Compound  Symmetry  Case  Functional  Work function φ [eV]
Zn4Pt5Fe(110) surface  No. 123  4.0 Å slab  HISS  4.83
Cu4Mg2Ca(100) surface  No. 139  13.1 Å slab  r²SCAN  3.97
Zn2Cu3Mg(10-10) surface  No. 194  10.8 Å slab  WC  3.78
MnMoV2(110) surface  No. 216  4.2 Å slab  GGA-PBEsol  4.59
Sn3Si6C  Imm2  (100) surface, 7.8 Å film  r²SCAN  4.51
YPo(001) surface  No. 225  12.5 Å slab  r²SCAN+rVV10  3.33
CaPd4In2  -  (100) film, about 12 Å thick (on the ordered crystal's own axes), with Sr for the outermost Ca  HSEsol  3.35
AuCd-type PtMo(110) surface  -  4.6 Å slab  HSE  4.80
InPt4(001) surface  No. 74  13.9 Å slab  SOGGA  4.72
RhZrMg2(100) surface  No. 139  4.3 Å slab  r²SCAN  3.65
NbMoN  P4/nmm  (101) surface, 11.4 Å film  GGA-PBEsol  4.32
SnPt3Sc2(10-10) surface  No. 164  11.9 Å slab  r²SCAN  4.03